{"formula": "CoZn3Ga(10-11)", "sg": "R-3m", "case": "without spin polarization", "xc": "DFT-r2SCAN", "remark": "may be polar", "surface energy [J/m²]": 1.45}
{"formula": "CsY4Ge5(010)", "sg": "Cmcm", "xc": "DFT-r2SCAN", "surface energy [J/m²]": 0.06}
{"formula": "TlSr16Bi8Sc6RhO48(100)", "sg": "P-1", "xc": "DFT-r2SCAN", "surface energy [J/m²]": 1.22}
{"formula": "Na8CdSb2O10(010)", "sg": "P-1", "xc": "DFT-r2SCAN", "surface energy [J/m²]": 0.46}
{"formula": "ScAsS(001)", "sg": "P4/nmm", "xc": "DFT-r2SCAN", "surface energy [J/m²]": 0.59}
{"formula": "Re2Al(110)", "sg": "I4/mmm", "xc": "DFT-r2SCAN", "surface energy [J/m²]": 2.83}
{"formula": "LiRhPd3Zn3(11-20)", "sg": "R-3m", "xc": "DFT-r2SCAN", "surface energy [J/m²]": 1.54}
{"formula": "IrCu2Zn(010)", "sg": "Cmcm", "xc": "DFT-r2SCAN", "surface energy [J/m²]": 1.68}
{"formula": "pentavanadium octasulfide(20-1)", "sg": "C2/m", "xc": "DFT-r2SCAN", "surface energy [J/m²]": 0.23}
{"formula": "K2Zn3Se4(123)", "sg": "Ibam", "xc": "DFT-r2SCAN", "surface energy [J/m²]": 0.30}
{"formula": "(NH4)3MgZn4In2F15", "sg": "C2", "case": "(100) surface", "xc": "DFT-r2SCAN", "surface energy [J/m²]": 0.44}
{"formula": "LiCr4N5(001)", "sg": "I4/m", "xc": "DFT-r2SCAN", "surface energy [J/m²]": 1.24}
{"formula": "Ba2Sc2O5(310)", "sg": "Cmmm", "xc": "DFT-r2SCAN", "surface energy [J/m²]": 0.86}
{"formula": "HgCd2", "sg": "P-3m1", "case": "(11-20) surface", "xc": "r²SCAN+rVV10", "surface energy [J/m²]": 0.65}
{"formula": "Pt2GaGe3(110)", "sg": "Pn-3m", "xc": "DFT-r2SCAN", "surface energy [J/m²]": 0.97}
{"formula": "CuGaAlO4", "sg": "P4122", "case": "(001) surface", "xc": "r²SCAN+U", "surface energy [J/m²]": 1.42}
{"formula": "Sr2TaN3(110)", "sg": "Cmcm", "xc": "DFT-r2SCAN", "surface energy [J/m²]": 1.02}
{"formula": "Mg4Co7Ge(011)", "sg": "Amm2", "xc": "DFT-r2SCAN", "surface energy [J/m²]": 1.47}
{"formula": "CaMgTeSe(111)", "sg": "P2_1/m", "xc": "r²SCAN+rVV10", "surface energy [J/m²]": 0.46}
{"formula": "lanthanum orthoferrite (LaFeO3)", "case": "(001) surface plane", "xc": "r²SCAN+U+rVV10", "surface energy [J/m²]": 1.50}
{"formula": "La2Tm3Ru2", "sg": "P-1", "case": "(111) surface", "xc": "DFT-r2SCAN", "surface energy [J/m²]": 0.94}
{"formula": "Ti3Ga2N2(0001)", "sg": "R-3m", "xc": "DFT-r2SCAN", "surface energy [J/m²]": 1.05}
{"formula": "Ta3Cr3C(331)", "sg": "Fd-3m", "case": "without spin polarization", "xc": "DFT-r2SCAN", "surface energy [J/m²]": 3.39}
{"formula": "La6Zn2O6Te2Se3(001)", "sg": "Imm2", "case": "alternative termination", "xc": "DFT-r2SCAN", "remark": "may be polar", "surface energy [J/m²]": 1.64}
{"formula": "actinium(III) fluoride(10-10)", "sg": "P6_3/mmc", "xc": "DFT-r2SCAN", "surface energy [J/m²]": 0.60}
{"formula": "Be2SiS2Br4", "sg": "Ibam", "case": "(510) surface", "xc": "DFT-r2SCAN", "surface energy [J/m²]": 0.03}
{"formula": "Mg2CdZn2Se5(110)", "sg": "Imm2", "xc": "DFT-r2SCAN", "surface energy [J/m²]": 0.63}
{"formula": "Tl(OH)F2(10-14)", "sg": "R3m", "xc": "r²SCAN+rVV10", "surface energy [J/m²]": 0.28}
{"formula": "LiSr4BiTe3(10-15)", "sg": "P-3m1", "case": "alternative termination", "xc": "r²SCAN+rVV10", "remark": "may be polar", "surface energy [J/m²]": 0.62}
{"formula": "Ga2TiO5", "sg": "Cmcm", "case": "(043) surface", "xc": "DFT-r2SCAN", "surface energy [J/m²]": 1.00}
{"formula": "trigonal tellurium(02-21)", "sg": "P3_121", "xc": "r²SCAN+rVV10", "surface energy [J/m²]": 0.29}
{"formula": "Zn2PdO3(100)", "sg": "P4_2/mmc", "xc": "DFT-r2SCAN", "surface energy [J/m²]": 1.29}